When Co$_{2}$Ir (P$\bar{3}$m1, #164) is calculated with LDA, the electronic density of states near the Fermi level (within about 0.4 eV) is 1.317 states/eV per atom and the maximum site-projected spin moment is 1.461 μ_B.

When ordered Hf$_{0.75}$Zr$_{0.25}$Ru (Fmmm, #69) is calculated with HSE06, the electronic density of states near the Fermi level (within about 0.4 eV) is 0.160 states/eV per atom.

When AlNi$_{2}$Cr (P4/mmm, #123) is calculated with GGA-PBEsol, the electronic density of states near the Fermi level (within about 0.4 eV) is 0.957 states/eV per atom, the spin polarization around the Fermi energy is 10.41 %, the maximum site-projected spin moment is 2.256 μ_B and the energy relative to the Fm$\bar{3}$m ordering is 48.39 meV per atom.

When C$_{14}$H$_{12}$N$_{2}$Se$_{4}$ (P$\bar{1}$, #2) is calculated with r²SCAN+D4, the electronic density of states near the Fermi level (within about 0.4 eV) is 0.092 states/eV per atom.

When Ir$_{3}$CoLa$_{2}$B$_{4}$C$_{2}$ (P$\bar{4}$m2, #115) is calculated with BEEF-vdW, the electronic density of states near the Fermi level (within about 0.4 eV) is 0.585 states/eV per atom.

We ran GGA-PBEsol on BiIn$_{2}$Se (R$\bar{3}$m, #166) and found that its electronic density of states near the Fermi level (within about 0.4 eV) is 0.449 states/eV per atom.

When CuMnZr$_{2}$ (Immm, #71) (-3% biaxial strain in the (001) plane) is calculated with SG4, the electronic density of states near the Fermi level (within about 0.4 eV) is 0.864 states/eV per atom, the ΔE vs. the undeformed cell is 18.20 meV per atom and the average in-plane stress (tensile positive) is -5.790 GPa.

We ran r²SCAN on Ta3NbMo2 (I4/mmm) (+0.5% biaxial strain in the (001) plane) and found that its electronic density of states near the Fermi level (within about 0.4 eV) is 0.977 states/eV per atom, its ΔE vs. the undeformed cell is 0.818 meV per atom and its average in-plane stress (tensile positive) is 1.641 GPa.

We ran GGA-PBEsol on WTiMo2O8 (Cm) and found that its electronic density of states near the Fermi level (within about 0.4 eV) is 0.354 states/eV per atom.

When Rh10SnGe5 (Pm) (+3% biaxial strain in the (001) plane, other dimensions held) is calculated with GGA-PBEsol, the electronic density of states near the Fermi level (within about 0.4 eV) is 0.581 states/eV per atom, the ΔE vs. the undeformed cell is 33.86 meV per atom and the average in-plane stress (tensile positive) is 11.66 GPa.

We ran HSEsol on SnBi$_{2}$Zr$_{3}$ (Cmcm, #63) and found that its electronic density of states near the Fermi level (within about 0.4 eV) is 0.593 states/eV per atom.

When NbB2F8 (C2/m) (on the lattice of VB2F8) is calculated with r²SCAN+D3(BJ), the electronic density of states near the Fermi level (within about 0.4 eV) is 0.606 states/eV per atom.

When Ba4Zn6TlSiSn8 (I-42m) is calculated with HSE06 (remark: doubtful), the electronic density of states near the Fermi level (within about 0.4 eV) is 0.218 states/eV per atom.

When Sn3Si5C6Ge2 (P3m1) (+1.6% biaxial strain in the (0001) plane, other dimensions held) is calculated with r²SCAN+rVV10, the electronic density of states near the Fermi level (within about 0.4 eV) is 0.101 states/eV per atom, the ΔE vs. the undeformed cell is 7.140 meV per atom and the average in-plane stress (tensile positive) is 4.786 GPa.

We ran r²SCAN on Ni$_{3}$CuBa$_{2}$P$_{8}$ (P$\bar{4}$m2, #115) and found that its electronic density of states near the Fermi level (within about 0.4 eV) is 0.310 states/eV per atom.

When ordered ZrS$_{1.25}$Te$_{0.75}$ (Pm, #6) is calculated with vdW-DF-C09, the electronic density of states near the Fermi level (within about 0.4 eV) is 0.194 states/eV per atom.

We ran r²SCAN+D3(BJ) on ordered Hf$_{0.5}$Ti$_{0.5}$Te$_{2}$ (P$\bar{1}$, #2) and found that its electronic density of states near the Fermi level (within about 0.4 eV) is 0.382 states/eV per atom and its energy relative to the P2/m ordering is -1.168 meV per atom.

We ran LDA on Sc$_{8}$AsP$_{3}$Te$_{4}$ (R$\bar{3}$m, #166) (on the lattice of Sc8AsP3Se4) and found that its electronic density of states near the Fermi level (within about 0.4 eV) is 0.396 states/eV per atom.

When Pt$_{2}$SnHfSe$_{8}$ (C2/m, #12) is calculated with rev-vdW-DF2, the electronic density of states near the Fermi level (within about 0.4 eV) is 0.243 states/eV per atom.

When EuHg2 (P6/mmm) is calculated with N12, the electronic density of states near the Fermi level (within about 0.4 eV) is 1.495 states/eV per atom, the spin polarization around the Fermi energy is 63.66 % and the maximum site-projected spin moment is 6.660 μ_B.

When WNb$_{6}$TaC$_{4}$ (P3m1, #156) (-1% biaxial strain in the (0001) plane) is calculated with HSE06, the electronic density of states near the Fermi level (within about 0.4 eV) is 0.274 states/eV per atom, the ΔE vs. the undeformed cell is 4.771 meV per atom and the average in-plane stress (tensile positive) is -5.693 GPa.

When alpha-Ti$_{3}$C$_{2}$Si (+0.75% shear strain between [11-20] and [0001]) is calculated with TASK, the electronic density of states near the Fermi level (within about 0.4 eV) is 0.290 states/eV per atom.

When Ga$_{4}$PdCo$_{2}$Ir (C2, #5) is calculated with HSEsol, the electronic density of states near the Fermi level (within about 0.4 eV) is 0.254 states/eV per atom, the spin polarization around the Fermi energy is -3.58 % and the maximum site-projected spin moment is 1.654 μ_B.

When Al$_{2}$B$_{4}$N$_{5}$P (P3m1, #156) is calculated with rev-vdW-DF2, the electronic density of states near the Fermi level (within about 0.4 eV) is 0.161 states/eV per atom.